Calculated properties

interstitial H near the interface of Al2O3 on As-terminated GaAs(001) (1.0 Å into the GaAs from interface 2, the lower As-terminated (001) face of GaAs against Al2O3, bonded to 1 As at charge +1, bonded to 1 As at charge -1) was studied in TASK (remark: one site in one model; a metastable level in HSE06; the same calculation in HSE06 missed its lab check), where its trap energy ET − EV for the +1/0 transition, with respect to the GaAs valence band equals 1.29 eV and its trap energy ET − EV for the 0/-1 transition, with respect to the GaAs valence band equals 0.56 eV.
an As vacancy near the HfO₂/Ga-terminated GaAs(001) interface (depth 4.7 Å into GaAs from interface 1 (top cation-terminated GaAs(001)/HfO₂ interface), bonded to 4 Ga) was studied in HSE06 hybrid DFT (remark: one site in one model; a metastable level; not converged with the cell's size; this method missed its lab check), where its trap energy ET − EV for the 0/-1 transition, with respect to the GaAs valence band equals 0.68 eV, its CTL (0/-1) depth below the GaAs CBM equals 0.57 eV, its (0/-1) charge transition level above the VBM of amorphous HfO₂ equals 2.84 eV and its separation between the amorphous HfO₂ conduction-band edge and the 0/-1 trap level, EC − Et equals 2.71 eV.